Simulation summary

We ran LDA on neutral antisite Pb on the Bi sublattice (Pb_Bi) (site 1 of 2) in kochkarite (PbBi4Te7) (36-atom cell, from the pure elements) (remark: doubtful: it includes the strain energy of another functional's geometry) and found that its formation enthalpy is 0.3 eV.
We ran MACE-MPA-0 (machine-learned potential) on a neutral Ti vacancy in BaTiO3 (space group Pm) (30-atom cell, from the pure elements) and found that its formation enthalpy is 13.5 eV.
When a neutral Al vacancy (V_Al) in ScInAlN3 (scandium indium aluminum nitride) (space group #156) (24-atom cell, from the pure elements) is calculated with PBE (remark: doubtful: it includes the strain energy of another functional's geometry), the formation enthalpy is 7.1 eV.
When neutral antisite Mo on the W sublattice (Mo_W) (site 1 of 2) in a sheet of W2MoS6 (tungsten molybdenum sulfide) (27-atom cell, from the pure elements) is calculated with PBE, the formation enthalpy is -0.1 eV.
We ran PBEsol+D3(BJ) on a neutral Al vacancy (V_Al) in SrAlGeH (space group #156) (36-atom cell, from the pure elements) (remark: doubtful: it includes the strain energy of another functional's geometry) and found that its formation enthalpy is 3.0 eV.
When a neutral Sc vacancy (V_Sc) (site 1 of 2) in Sc3Al2N5 (scandium aluminum nitride) (space group #12) (30-atom cell, from the pure elements) is calculated with PBE (remark: doubtful: it includes the strain energy of another functional's geometry), the formation enthalpy is 8.8 eV.
We ran PBE on a neutral Si vacancy (V_Si) (site 3 of 3) in SnSi5C6 (space group #146) (24-atom cell, from the pure elements) and found that its formation enthalpy is 7.6 eV.
When a neutral Al vacancy (V_Al) in K2NaAlF6 (potassium sodium aluminum fluoride) (space group #225) (40-atom cell, from the pure elements) is calculated with PBEsol, the formation enthalpy is 17.0 eV.
We ran PBE on neutral antisite Al on the Ga sublattice (Al_Ga) in CuAu-ordered AlGaAs2 (space group #115) (64-atom cell, from the pure elements) and found that its formation enthalpy is -0.3 eV.
We ran PBE on a neutral Cd vacancy (V_Cd) (site 2 of 3) in MgCd3HgTe5 (magnesium cadmium mercury telluride) (space group #44) (30-atom cell, from the pure elements) and found that its formation enthalpy is 2.8 eV.
When a neutral O vacancy (V_O) in ThHf2O6 (thorium hafnium oxide) (space group #162) (27-atom cell, from the pure elements) is calculated with r2SCAN+D3(BJ)-ATM, the formation enthalpy is 7.2 eV.
We ran PET-OMat-S (machine-learned potential) on neutral antisite Ag on the Cu sublattice (Ag_Cu) in intermetallic AgCuAl (space group #156) (27-atom cell, from the pure elements) and found that its formation enthalpy is 0.1 eV.
We ran SevenNet-0 (machine-learned potential) on neutral antisite La on the Nb sublattice (La_Nb) (site 2 of 2) in LaYNb2O8 (lanthanum yttrium niobium oxide) (space group #5) (24-atom cell, from the pure elements) and found that its formation enthalpy is 3.1 eV.
We ran LDA on neutral antisite As on the Ga sublattice (As_Ga) (next to 3 As and 1 P) in CuPt-ordered Ga2PAs (space group #160) (28-atom cell, from the pure elements) (remark: doubtful: it includes the strain energy of another functional's geometry) and found that its formation enthalpy is 2.1 eV.
We ran PBE+D3(BJ) on a neutral Au vacancy (V_Au) (3-fold site) in Au2PbP2 (gold lead phosphide) (space group #63) (30-atom cell, from the pure elements) (remark: doubtful: it includes the strain energy of another functional's geometry) and found that its formation enthalpy is 0.7 eV.
We ran PET-MAD-S 1.6 (machine-learned potential) on a neutral Sn-on-Sb antisite in Au2InSn2Sb (space group P-4m2) (24-atom cell, from the pure elements) and found that its formation enthalpy is -0.2 eV.